Calculated properties

Crystal	Space group	Case	Theory	Remark	Result
aqueous-phase [Fe(C$_{4}$H$_{5}$NO$_{4}$)(H$_{2}$O)$_{3}$]+	-	octahedral, sextet, ligand bound by 1 amine N and 2 carboxyl O; ligand, in any protonation state: iminodiacetate	B3LYP-D4/C-PCM with no outer waters	-	bond length from Fe to the ligand's carboxyl O 1.951 Å; bond length from Fe to the ligand's amine N 2.182 Å; shortest bond length from Fe to water 2.082 Å; longest bond length from Fe to water 2.109 Å
gas-phase reaction InCl3(py) → InCl3 + pyridine	-	py: pyridine	a collision-limit estimate on r2SCAN-D4//PBE0-D3(BJ)	not checked against measurements	log10 of an upper bound on the high-pressure rate constant in s⁻¹ (200 °C) 2.9; log10 of an upper bound on the high-pressure rate constant in s⁻¹ (300 °C) 5.6; log10 of an upper bound on the high-pressure rate constant in s⁻¹ (400 °C) 7.4
gas-phase reaction Al(CH3CH(CH2)CH3)2(EtCp) → Al(EtCp) + CH3CH(CH3)CH2CH2CH(CH3)CH3	-	-	r2SCAN-D4//PBE0-D3(BJ)	not checked against measurements	reaction enthalpy at 298 K 49.7 kJ/mol
an isolated pair of neutral In and Hg atoms	-	lowest electronic state found, relative to the separate atoms	scalar-relativistic MP2	not checked against measurements	interaction energy (2.6 Å apart) -0.096 eV; interaction energy (2.8 Å apart) -0.245 eV
m-HfO$_{2}$	-	Ni incorporated on the Hf sublattice (NiHf), ground-state structure at each charge state q	r2SCAN	the spin is unsure; not checked against measurements	transition level above valence band (0/-1) 0.31 eV; pressure coefficient of the transition level's height above the valence band (0/-1) 0 meV/GPa; pressure coefficient of the transition level's depth below the conduction band (0/-1) 5 meV/GPa
CHCHCC* dissociation into C$_{2}$H$_{2}$* and C2* on Mo(111)	-	-	RPBE//rev-vdW-DF2	-	activation barrier from the adsorbed reactant 0.58 eV
Co(Me-amd)2 adsorbed on Si-terminated CoSi2(111)	-	Me-amd: N,N'-dimethylacetamidinate	detailed balance with unit sticking on RPBE//rev-vdW-DF2	the same calculation in rev-vdW-DF2 missed its lab check on binding energies	log10 of the desorption rate constant in s⁻¹ (200 °C) 5.5; log10 of the desorption rate constant in s⁻¹ (300 °C) 8.6; log10 of the desorption rate constant in s⁻¹ (400 °C) 10.7
HfZrO$_{4}$	Pc	Ar interstitial migration, an ordered alloy, path: the lowest for long-range travel along one line, charge 0	HSE06	depends on the cell's size; a rival form or path lies close; not checked against measurements	lowest principal value of the saddle's elastic dipole less the ground state's orientation average (positive if it expands the crystal) -13.9 eV; middle principal value of the saddle's elastic dipole less the ground state's orientation average (positive if it expands the crystal) 3.7 eV; highest principal value of the saddle's elastic dipole less the ground state's orientation average (positive if it expands the crystal) 13.0 eV
InGaZnO$_{4}$ (amorphous, low density, 5.53 g/cm³)	-	O atom (bonded to 2 Ga and 1 Zn; 2.94 Å from the defect) at interstitial H (charge -1; as a hydroxyl; nearest metals Zn at 2.4 Å, Zn at 2.4 Å, Ga at 2.5 Å, In at 2.9 Å and Ga at 2.9 Å)	LAK on r2SCAN geometries	such values missed their lab check; a learned potential made the glass; metals trap two of the electrons, and in HSE06 such forms are almost never as stable as charge +1; includes a lasting rearrangement of the glass	quadrupole coupling C_Q of ¹⁷O 3.78 MHz
free pair of neutral nitrogen and zinc atoms	-	lowest-lying state found, unrestricted orbitals	scalar-relativistic r2SCAN	-	expectation value of S² (0.9 Å apart) 0.77; expectation value of S² (1 Å apart) 0.77; expectation value of S² (1.1 Å apart) 0.76; expectation value of S² (1.2 Å apart) 0.76; expectation value of S² (1.3 Å apart) 0.77; expectation value of S² (1.4 Å apart) 0.79
β-Si3N4	P63/m	interstitial O next to interstitial O, charge 0, on the N site with 3 Si at 1.73 to 1.74 Å, atom: N with 1 N at 1.25 Å and 1 Si at 1.72 Å, part of the defect	HSE06 ΔSCF on r2SCAN geometries	such values missed their lab check	core-level N 1s binding-energy shift (relative to the mean over N's sites in the perfect crystal) 1.78 eV
a 3-atom Al cluster on bare Si(100), with buckled dimers (p(2×2))	-	lowest form found, unreacted with the surface	rev-vdW-DF2	the same calculation in r2SCAN+rVV10 missed its lab check	binding energy per atom against isolated adatoms (positive if bound) 0.53 eV; energy to detach one atom as an isolated adatom 0.57 eV; energy per atom relative to the bulk metal -0.13 eV; binding energy per atom against free atoms (positive if bound) 3.47 eV
LuPdGa$_{2}$	Cmcm	structure optimized with r2SCAN, axes chosen so that b > c > a	PBEsol + Boltzmann transport with a constant mean free path	the same calculation in r2SCAN missed its lab check	ordinary weak-field Hall coefficient at 295 K (negative if electron-like) (field along a) 3.47 ×10⁻¹⁰ m³/C; ordinary weak-field Hall coefficient at 295 K (negative if electron-like) (field along b) 6.30 ×10⁻¹⁰ m³/C; ordinary weak-field Hall coefficient at 295 K (negative if electron-like) (field along c) 3.31 ×10⁻¹⁰ m³/C; ordinary weak-field Hall coefficient at 295 K (negative if electron-like) (averaged over directions) 4.36 ×10⁻¹⁰ m³/C
InN	-	Mg incorporated on the In sublattice (MgIn), charge state -1, free-carrier scattering neglected, defect concentration 1 × 10²⁰ cm⁻³, directionally averaged	HSE06 (partly with r2SCAN force constants) + T-matrix and Boltzmann transport	the same calculation in r2SCAN missed its lab check on dopants that give free carriers	lattice thermal conductivity at 300 K (with only the defect's mass change) 77.8 W/(m K)
substitutional Zn on the Al site at the 180° domain wall lying in the (10-10) plane of wurtzite AlN	-	zigzag IDB*, defect charge -1 e, 1 defect/93 Å² of domain wall, wall constrained to stay flat while moving	LDA on r2SCAN+rVV10 geometries	not checked against measurements	barrier for the same area of wall without the defect 2.976 eV
vacancy-compensated Sr-doped Pca2₁ Hf$_{0.5}$Zr$_{0.5}$O$_{2}$, Sr on 6.25% of cation sites and vacancies on 3.12% of O sites	-	(001) layer biaxially strained by -2%, one Hf$_{15}$Zr$_{15}$Sr$_{2}$O$_{62}$ quasirandom cell, no configurational averaging	r2SCAN+rVV10	-	mean Bader charge of Sr 1.59 e; mean Bader charge of Hf 2.71 e; mean Bader charge of Zr 2.67 e; mean Bader charge of O -1.35 e
unimolecular gas-phase decomposition of SnH$_{2}$(NH$_{2}$)$_{2}$ to SnH$_{2}$(NH$_{2}$) + NH$_{2}$	-	-	r2SCAN-D4//ωB97X-D3(BJ)	not checked against measurements	bond dissociation energy at 0 K 2.86 eV
0.25 ML O(hcp)/Ru(0001)-(2×2)	-	Si atom (bonded to 4 C) of intact adsorbed SiMe4, adsorbate coverage of 0.99 per nm²	r2SCAN+rVV10	-	shortest bond length Si-C 1.87 Å; longest bond length Si-C 1.90 Å; height above the adsorbate-free surface's top heavy atom 3.0 Å
FeAl	Pm-3m	(100) cleavage, interlayer spacing 1.42 Å at the cut, Fe termination on one face and Al on the other	r2SCAN	a lower, probably false magnetic state was set aside	rigid separation energy (at a rigid opening of 1.05 Å) 3.149 J/m²; rigid separation energy (at a rigid opening of 1.4 Å) 4.136 J/m²; rigid separation energy (at a rigid opening of 1.9 Å) 5.075 J/m²; rigid separation energy (at a rigid opening of 2.6 Å) 5.765 J/m²; rigid separation energy (at a rigid opening of 3.6 Å) 6.141 J/m²; rigid separation energy (rigidly separated, far apart) 6.311 J/m²
amorphous multicomponent oxide with In, Ga and Zn cations in a mole ratio of 10:1:1	-	In atom (bonded to 5 O; 2.85 Å from the defect) at an O vacancy holding two H (charge +2; as one H on metal and a hydroxyl; the missing O was bonded to 2 In, 1 Ga and 1 Zn; nearest metals In at 2.1 Å, Zn at 2.2 Å, In at 2.2 Å, Ga at 2.4 Å and Ga at 3.7 Å)	r2SCAN	such values missed their lab check, which had only other elements; a learned potential made the glass	quadrupole coupling C_Q of ¹¹⁵In -217 MHz; field-gradient asymmetry η 0.64
the gas-phase dissociation MoOS⁺ → MoS + O⁺	-	-	ωB97M-V//ωB97X-D3(BJ)	not checked against measurements	dissociation energy at 0 K 11.61 eV
a-SiO$_{2}$ with OH coverage of 4.1 nm⁻²	-	surface O atom (bonded to Si, and to N of the adsorbate; 0.4 Å below the adsorbate-free surface's top heavy atom) beside reacted NH (turned into NH2 (with H from the slab, on O)), adsorbate coverage of 0.69 per nm²	r2SCAN ΔSCF on r2SCAN+rVV10 geometries	its lab check passed, but had no case like this; one small patch, and a learned potential made the glass; the surface is metastable, as it has a lower form; other products may be lower	core-level O 1s binding energy (from the vacuum level of the adsorbate-free surface, calibrated to one measured line) 538.96 eV; core-level O 1s binding-energy shift (relative to the substrate's own line) 0.75 eV; initial-state part of the O 1s shift (relative to the substrate's own line) 0.57 eV; final-state (screening) part of the O 1s shift (relative to the substrate's own line) 0.18 eV
gas-phase ion-pair formation e⁻ + ScH(NHMe)2 → Sc(NHMe)2⁺ + H⁻ + e⁻	-	-	CCSD(T)//ωB97X-D3(BJ)	not checked against measurements	thermochemical threshold energy at 0 K 8.06 eV
an extra Co atom in amorphous CaMgSi2O6	-	mean over cells' lowest sites	r2SCAN+rVV10 on r2SCAN geometries	not checked against measurements; a learned potential made the glass	transition level above valence band (+3/+2) 0.45 eV; transition level above valence band (+2/+1) 2.85 eV; transition level above valence band (+1/0) 3.40 eV; transition level above valence band (0/-1) 3.90 eV
the reaction SiF2N(CH3)2* → N(CH3)2* + SiF2* on Si-terminated PtSi(011) (axes b < a < c)	-	-	harmonic transition-state theory on RPBE//rev-vdW-DF2	-	log10 of the forward rate constant in s⁻¹ (200 °C) 6.7; log10 of the forward rate constant in s⁻¹ (300 °C) 7.8; log10 of the forward rate constant in s⁻¹ (400 °C) 8.7; log10 of the backward rate constant in s⁻¹ (300 °C, per site at unit coverages) 5.3
Ni vacancy on Al/Ni-terminated D513 Ni2Al3(01-11)	-	unreconstructed surface, lowest-energy termination	r2SCAN	this method missed its lab check on pure metals' adatoms; this ideal face wouldn't be stable in equilibrium	migration barrier (along [100]) 2.08 eV
H interstitial near the Al$_{2}$O$_{3}$/GaN(0001) interface	-	z = 5.1 Å into the GaN from interface 2, GaN N face (000-1) against Al$_{2}$O$_{3}$, coordination 1 N (q = +1) and 3 Ga (q = -1)	TASK	one site in one model; the same calculation in HSE06 missed its lab check	effective correlation energy U (charge 0) -2.04 eV
wurtzite AlN with Y on 16.7% of the cation sites, with the dopants filling whole columns along c	-	stress-free, Al40Y8N48 cell, single domain	HSE06	the same calculation in r2SCAN+rVV10 missed its lab check	piezoelectric constant d33 7.8 pm/V; piezoelectric constant d31 -3.3 pm/V; piezoelectric constant d15 -3.8 pm/V; piezoelectric constant d33,f of a clamped film (along c) 5.45 pm/V
gas-phase WH$_{2}$F$_{4}$ fragmenting into WHF$_{4}$ and atomic hydrogen	-	-	B2GP-PLYP-D3(BJ)//ωB97X-D3(BJ)	not checked against measurements	bond dissociation energy at 0 K 2.04 eV
cod adsorbed on Si-terminated IrSi(011) (axes b < a < c)	-	cod: 1,5-cyclooctadiene	rev-vdW-DF2	-	shortest bond from adsorbate C to surface Ir 2.25 Å; shortest bond from adsorbate C to surface Si 1.88 Å; longest C-C bond length within the adsorbate 1.55 Å
oxygen interstitial defect in a-Ga-Zn-O, Ga/Zn = 2/1	-	at a site where it rests at charge 0 as a peroxide ion, with O bonded to Ga at 1.92 Å, Zn at 1.96 Å, and O bonded to Ga at 1.87 Å, Fermi level at the conduction band minimum, against ½O2	HSE06	a learned potential made the glass; not checked against measurements, and a related check on crystals missed; one site in one model	formation energy (charge 0) 1.28 eV; formation energy (charge -2) -2.41 eV
W in place of one Si atom 0.4 Å below the Si-terminated NbSi2(10-12) surface	-	-	rev-vdW-DF2	this method missed its lab check on pure metals	substitution energy (W taken from solid W, Si returned to solid Si) 2.86 eV; segregation energy (from the like site 4.1 Å deep, negative if this site is favored) 0.45 eV